Simulation summary

| Crystal | Symmetry | System | Method | Result |
|---|---|---|---|---|
| beta-Ge3N4 | P63/m | (0001) surface, 4.7 Å film | DFT-PBE | mean distance to the closest neighbouring atom 1.816 Å; distance between the top and bottom atomic planes of the slab 3.859 Å; shortest nearest-neighbor distance 1.762 Å |
| MnO | - | thin (001)-oriented layer, ca. 11 Å thick, outermost manganese exchanged for nickel | DFT-PBE | mean distance to the closest neighbouring atom 2.036 Å; vertical distance between the top and bottom atoms 8.604 Å; substituent–host NN distance in the slab 2.225 Å |
| BiSSbTe2 | C2/m, No. 12 | (010) facet, d_slab = 6.3 Å | DFT-PBE | mean distance to the closest neighbouring atom 2.708 Å; distance between the top and bottom atomic planes of the slab 4.434 Å; shortest nearest-neighbor distance 2.483 Å |
| Al2O7Si2 | C2/c, No. 15 | (001) facet, d_slab = 8.8 Å | DFT-r2SCAN | mean distance to the closest neighbouring atom 1.633 Å; distance between the top and bottom atomic planes of the slab 7.147 Å; shortest nearest-neighbor distance 1.586 Å |
| Al2Ga2InSb5 | R3m, No. 160 | (11-20) facet, d_slab = 8.9 Å | DFT-PBE | mean distance to the closest neighbouring atom 2.699 Å; distance between the top and bottom atomic planes of the slab 7.803 Å; shortest nearest-neighbor distance 2.665 Å |
| AlIn4P3Sb2 | R3m, No. 160 | (11-20) facet, d_slab = 4.3 Å | DFT-PBEsol | mean distance to the closest neighbouring atom 2.500 Å; distance between the top and bottom atomic planes of the slab 3.257 Å; shortest nearest-neighbor distance 2.326 Å |
| GeNiPdSi | Pmc21, No. 26 | (010) facet, d_slab = 5.9 Å | DFT-PBEsol | mean distance to the closest neighbouring atom 2.338 Å; distance between the top and bottom atomic planes of the slab 4.744 Å; shortest nearest-neighbor distance 2.296 Å |
| Al3Cu2 | - | thin (010)-oriented layer, slab thickness ca. 9 Å, Miller indices {331} in the underlying cubic lattice, Mg substitution at the outermost Al positions | DFT-PBEsol | mean distance to the closest neighbouring atom 2.544 Å; vertical distance between the top and bottom atoms 8.446 Å; substituent–host NN distance in the slab 2.669 Å |
| MgCdZn2Te4 | Cm | (010) surface, 8.8 Å film | DFT-PBEsol | mean distance to the closest neighbouring atom 2.639 Å; distance between the top and bottom atomic planes of the slab 7.277 Å; shortest nearest-neighbor distance 2.577 Å |
| bcc Fe | Im-3m | (111) surface, 10.6 Å film | DFT-PBE | mean distance to the closest neighbouring atom 2.399 Å; distance between the top and bottom atomic planes of the slab 9.629 Å; shortest nearest-neighbor distance 2.358 Å |
| Ti3Pb | P63/mmc | (0001) surface, 7.1 Å film | DFT-PBEsol | mean distance to the closest neighbouring atom 2.848 Å; distance between the top and bottom atomic planes of the slab 5.400 Å; shortest nearest-neighbor distance 2.817 Å |
| Fe5Ni2 | C2/m, No. 12 | (100) facet, d_slab = 12.2 Å | DFT-PBEsol | mean distance to the closest neighbouring atom 2.401 Å; distance between the top and bottom atomic planes of the slab 11.29 Å; shortest nearest-neighbor distance 2.335 Å |